compound, system, method, remark, ¹⁷O QCC (C_Q) [MHz]
InGaZnO4 in a low-density amorphous state at 5.53 g/cm³, "O atom (bonded to 1 Ga and 2 Zn; 2.93 Å from the defect) at an O vacancy holding one H (charge +1; as H on metal; the missing O was bonded to 2 In and 1 Ga; nearest metals Ga at 2.0 Å, In at 2.1 Å, In at 2.7 Å, Ga at 3.0 Å and Zn at 3.3 Å)", HSE06 on r2SCAN geometries, such values missed their lab check; a learned potential made the glass, 5.24